First-principles data

compound	case	method	remark	initial-state part of the C 1s shift (relative to C bonded to 3 H and Al in gaseous AlMe2(OiPr)) [eV]
Si(100)-(2×1), with one H on each dimer atom	C atom (in C5H13AlO; bonded to 3 H and Al; one of 2 alike) of reacted AlMe2(OiPr) (inserted into a surface Si-Si bond), coverage 0.85 per nm²	r2SCAN ΔSCF on r2SCAN+rVV10 geometries	not checked against measurements; other products may be lower	-0.10